Simulation summary

WC-type zirconium monotelluride / RPA@r²SCAN / E_f: -1.06 eV atom⁻¹